DFT results

compound, space group, system, theory, result
WMo2SnS8, P3m1, -, rVV10, length of lattice vector a 3.324 Å; cell parameter along the c axis 24.64 Å
TiTa3C4, I4/mmm, "substitutional Zr impurity at the Ti site, 1-in-4 replacement", DFT (r2SCAN), "length of lattice vector a 4.462 Å; cell parameter along the c axis 8.905 Å; ⟨d_NN⟩ (dopant site, 6-fold coordination) 2.276 Å; volumetric strain based on volume per atom 1.427 %"
CuScCaS2Te, Cmcm, "substitutional Bi impurity at the Te site, 1-in-6 replacement", DFT (r2SCAN), "length of lattice vector a 3.801 Å; b-axis lattice constant 13.68 Å; cell parameter along the c axis 10.53 Å; ⟨d_NN⟩ (dopant site, 2-fold coordination) 2.615 Å; volumetric strain based on volume per atom 0.771 %"
stibnite (antimony trisulfide), -, "substitutional Cr impurity at the Sb site (3-fold site), 1-in-16 replacement", r2SCAN+rVV10, "length of lattice vector a 11.64 Å; b-axis lattice constant 3.823 Å; cell parameter along the c axis 10.89 Å; ⟨d_NN⟩ (dopant site, 3-fold coordination) 2.409 Å; volumetric strain based on volume per atom -1.839 %"
D019 Fe3Ge, P63/mmc, "Pb substituting for Ge, 16.7% Pb", DFT (PBEsol), "length of lattice vector a 5.120 Å; cell parameter along the c axis 4.187 Å; ⟨d_NN⟩ (dopant site, 12-fold coordination) 2.648 Å; volumetric strain based on volume per atom 3.728 %"
In2Ti6N, P4/mmm, "substitutional Ga impurity at the In site, 1-in-8 replacement", DFT (r2SCAN), "length of lattice vector a 4.165 Å; cell parameter along the c axis 8.258 Å; ⟨d_NN⟩ (dopant site, 12-fold coordination) 2.855 Å; volumetric strain based on volume per atom -1.081 %"
Pt2HfScSr, -, "(100)-oriented film, thickness ≈ 9 Å", DFT (PBEsol), length of lattice vector a 4.545 Å; b-axis lattice constant 11.02 Å; mean NN distance 2.726 Å; height difference Δz between the highest and lowest atoms 6.871 Å
Mn4Al3, -, "(001) film, about 10 Å thick ({100} on the underlying cubic axes)", DFT (PBEsol), length of lattice vector a 2.813 Å; mean NN distance 2.418 Å; height difference Δz between the highest and lowest atoms 8.556 Å